Compound & Case & Functional & Remark & ΔE$_{f}$ w.r.t. 0.5 BaTiO$_{3}$ + 0.5 KTaO$_{3}$ (both perovskite) [meV per formula unit] \\
\hline
perovskite BaTiO3 with 4 K for Ba and 4 Ta for Ti in 8 formula units & one quasi-random cell, stress-free & PBEsol & not checked against measurements & 57.3 \\